DFT results

Calculations on radium calcium oxide (Ra3CaO4) [Cmmm] with optPBE-vdW yield a lowest optical phonon at the zone centre (negative if imaginary) of -127.4 cm⁻¹.